First-principles data

According to r2SCAN+rVV10, TiTaVCr3 in #160 (partner: Zn(0001)) has an interfacial adhesion work W_adh with Zn(0001) at the r²SCAN+rVV10 level of 3.96 J/m² and a wetting ratio Wad/2γ with Zn(0001) (r²SCAN+rVV10) of 3.33. According to r2SCAN+rVV10, a film of cubic Xe(100) on rhombohedral Ag3AsS3(11-20) has an ideal work of separation (W_sep) of 0.178 J/m², a shortest interfacial contact distance of 3.27 Å and a dipole potential step across the interface of -0.405 eV.